DFT results

[r2SCAN+U+rVV10] F2 Mn1 O1 [P-1, #2]: number of electrons in occupied 3d states per Mn atom = 5.1, manganese 3d band centre (filled states only, valence band top at zero) = -1.80 eV, number of electrons in occupied 2p states per O atom = 3.7, oxygen 2p band centre (filled states only, valence band top at zero) = -5.45 eV, number of electrons in occupied 2p states per F atom = 5.7, fluorine 2p band centre (filled states only, valence band top at zero) = -4.26 eV
[HSE06 hybrid DFT] roquesite (CuInS2), N dopant on a S site (NS): (0/−1) thermodynamic transition level above the valence band edge = 0.43 eV, (0/−1) thermodynamic transition level below the conduction band edge = 0.77 eV
[r2SCAN+rVV10] Ccce AuSn4(001) on P63/mmc CuS(0001): interface separation energy = 0.79 J/m2, minimum distance across the interface d_min = 2.64 angstrom, contact potential difference = -1.26 eV
[r2SCAN meta-GGA] In3 Pt1 Sn2 Y3 [P-62m, #189], neutral Sn-site vacancy (VSn), tin-rich environment: ΔEf without atomic relaxation = 1.63 eV
[r2SCAN with HSE06 band edges] Al1 F6 Y1 [Fm-3m, #225], H in an interstitial position (H_i), under the most favorable growth conditions for the defect: ΔHf (EF = E_VBM + Eg/2) = 1.55 eV
[r2SCAN meta-GGA] Be1 Cd1 P4 Si2 [I-4, #82]: e⁻ polaron eff. mass = 0.45 m₀
[r2SCAN+SOC] Al6 Mn1 Ti1 [P4/mmm, #123]: mL(Mn) with spins along the c direction = 0.017 μ_B, orbital magnetic moment of manganese with spins along the a axis = 0.020 μ_B
[r2SCAN meta-GGA] Au1 S3 Sr1 Y1 [P21/m, #11], 197Au Mössbauer parameters: quadrupolar splitting for Au = 2.86 mm/s, gold electric field gradient (Vzz) = 26.9 ×10²¹ V/m², Au quadrupolar asymmetry parameter ηQ = 0.12
[r2SCAN meta-GGA] Ca1 Ir4 La1 [F-43m, #216]: iridium electric field gradient (Vzz) = -22.7 ×10²¹ V/m², Ir quadrupolar asymmetry parameter ηQ = 0.00, Ir quadrupolar coupling constant CQ (absolute value) = 449 MHz, position of the highest-frequency peak in the iridium NQR spectrum = 224 MHz
[r2SCAN meta-GGA] Mn3 Nb2 Ru1 [C2, #5]: plasma frequency = 1.97 eV, square root of the mean-square Fermi velocity = 1.47 ×10⁵ m/s, ρλ = 20.4 ×10⁻¹⁶ Ω m², minimum plasma frequency = 1.66 eV, largest principal value of ωp = 2.13 eV, electrical resistivity times electron mean free path (ρ·λ) for transport along the best axis = 17.7 ×10⁻¹⁶ Ω m²
[r2SCAN+rVV10] Ba2 Ge1 Ir1 [Cm, #8]: number of electrons in occupied 5p states per Ba atom = 6.0, occupied Ba 5p band center relative to the Fermi level = -14.01 eV, number of electrons in occupied 5d states per Ir atom = 8.4, occupied Ir 5d band center relative to the Fermi level = -2.42 eV, number of electrons in occupied 4s states per Ge atom = 1.6, occupied Ge 4s band center relative to the Fermi level = -8.74 eV
[r2SCAN+U] EuI2·2H2O [C2/c, #15]: paramagnetic Curie–Weiss temperature = -1.8 K
[r2SCAN meta-GGA] Cd1 Cu2 Se4 Si1 [Pmn21, #31]: m* (hole polaron) = 0.68 m₀
[r2SCAN meta-GGA] a-Co71Y11P18 (at.%) (remark: a learned potential made the glass; the density missed its lab check): mean coordination by solid-angle shells = 11.750, mean bond length by solid-angle shells = 2.603 Å
[HSE06+SOC] As2 Se1 Te2 [R-3m, #166], free carriers (electrons): peak thermoelectric power factor per relaxation time at 600 K for a thermopower magnitude of 100 μV/K or more = 77 ×10¹⁰ W/(m K² s)
[r2SCAN+SOC] Cu3 Ge1 Mn2 [P63/mmc, #194]: MAE/V = 0.028 MJ/m³, magnetocrystalline anisotropy energy = 0.0070 meV per magnetic atom